Q: What does r²SCAN+rVV10//rev-vdW-DF2 give for an adlayer of SiF on Ir(211) (1.09 nm² cell)?
A: The adlayer energy of formation normalized per adsorbate, 0.9 adsorbates per nm², reference gases HF, SiH4 and H2 is -4.48 eV, the adlayer energy of formation normalized per adsorbate, 3.7 adsorbates per nm², reference gases HF, SiH4 and H2 is -4.23 eV, the adlayer energy of formation normalized per adsorbate, 4.6 adsorbates per nm², reference gases HF, SiH4 and H2 is -4.05 eV, the adlayer energy of formation normalized per adsorbate, 5.5 adsorbates per nm², reference gases HF, SiH4 and H2 is -3.94 eV, the adlayer energy of formation normalized per adsorbate, 7.3 adsorbates per nm², reference gases HF, SiH4 and H2 is -3.74 eV and the adlayer energy of formation normalized per adsorbate, 9.1 adsorbates per nm², reference gases HF, SiH4 and H2 is -3.52 eV.

Task: estimate the optB88-vdW//rev-vdW-DF2 result for an adlayer of atomic O on Co/Si-terminated CoSi2(110) (1.21 nm² cell) (remark: not checked against measurements; the surface itself rearranges; lies above a mixture of thinner and denser layers in rev-vdW-DF2).
Answer: integral formation energy per adsorbate at 7.4 nm⁻², referred to gaseous O2 -3.71 eV and integral formation energy per adsorbate at 12.4 nm⁻², referred to gaseous O2 -3.58 eV

Q: What does rev-vdW-DF2 give for an adlayer of SiF on Si-terminated C54-TiSi2(111) (1.36 nm² cell) (remark: not checked against measurements; the surface itself rearranges)?
A: The adlayer energy of formation normalized per adsorbate, 11.7 adsorbates per nm², reference gases HF, SiH4 and H2 is -1.26 eV.

Q: What does rev-vdW-DF2 give for the OH adsorbate layer on the mixed Ni–Si termination of NiSi(010) (axis convention b < a < c) (lateral cell area: 1.16 nm²) (remark: not checked against measurements)?
A: The average formation energy per adsorbed species at 0.9 per square nanometre, relative to H2O and H2 in the gas phase is -1.20 eV and the average formation energy per adsorbed species at 6.9 per square nanometre, relative to H2O and H2 in the gas phase is -1.39 eV.

Task: estimate the r²SCAN+rVV10//rev-vdW-DF2 result for HCOO/Ru(10-11) (lateral cell area: 0.93 nm²).
Answer: adlayer energy of formation normalized per adsorbate, 1.1 adsorbates per nm², reference gases H2O, CH4 and H2 0.62 eV, adlayer energy of formation normalized per adsorbate, 2.2 adsorbates per nm², reference gases H2O, CH4 and H2 0.62 eV, adlayer energy of formation normalized per adsorbate, 3.2 adsorbates per nm², reference gases H2O, CH4 and H2 0.61 eV, adlayer energy of formation normalized per adsorbate, 4.3 adsorbates per nm², reference gases H2O, CH4 and H2 0.59 eV, adlayer energy of formation normalized per adsorbate, 5.4 adsorbates per nm², reference gases H2O, CH4 and H2 0.62 eV and adlayer energy of formation normalized per adsorbate, 6.5 adsorbates per nm², reference gases H2O, CH4 and H2 0.63 eV

Task: estimate the RPBE//rev-vdW-DF2 result for CHC/Mo(321) (lateral cell area: 1.11 nm²).
Answer: average formation energy per adsorbed species at 9.0 per square nanometre, relative to CH4 and H2 in the gas phase 2.67 eV and average formation energy per adsorbed species at 10.8 per square nanometre, relative to CH4 and H2 in the gas phase 3.06 eV

Q: What does r²SCAN+rVV10//rev-vdW-DF2 give for a layer of surface-bound CN on a (110) slab of tetragonal MoSi2 terminated by both Mo and Si atoms (lateral cell area: 1.25 nm²) (remark: not checked against measurements; the surface itself rearranges)?
A: The adlayer energy of formation normalized per adsorbate, 11.2 adsorbates per nm², reference gases CH4, NH3 and H2 is 3.43 eV, the adlayer energy of formation normalized per adsorbate, 12.0 adsorbates per nm², reference gases CH4, NH3 and H2 is 3.56 eV and the adlayer energy of formation normalized per adsorbate, 12.8 adsorbates per nm², reference gases CH4, NH3 and H2 is 3.65 eV.

Q: What does r²SCAN+rVV10//rev-vdW-DF2 give for an adlayer of CH on Si-terminated TaSi2(10-12) (1.53 nm² cell) (remark: not checked against measurements; the surface itself rearranges)?
A: The average formation energy per adsorbed species at 7.9 per square nanometre, relative to CH4 and H2 in the gas phase is 1.25 eV, the average formation energy per adsorbed species at 9.8 per square nanometre, relative to CH4 and H2 in the gas phase is 1.38 eV and the average formation energy per adsorbed species at 10.5 per square nanometre, relative to CH4 and H2 in the gas phase is 1.41 eV.